Computed values

DD-r²SCANH predicts that SrTl2S2 in R-3m has a theoretical band gap of 2.44 eV.
HSE06 hybrid DFT predicts that tetragonal ScYTe(1 0 0) surface in P4/nmm, No. 129 (10.5 Å film) has a theoretical band gap of 0.00 eV.
HSE06 hybrid DFT predicts that monoclinic Sn3Ge4SeTe6 in Cm, No. 8 has a theoretical widest gap near the Fermi level of 0.311 eV and a theoretical gap between filled and empty levels of 0.311 eV.
HSE06 hybrid DFT predicts that hexagonal Al2SrAs2(11-20) surface in P6_3/mmc, No. 194 (8.0 Å film) has a theoretical band gap of 0.77 eV.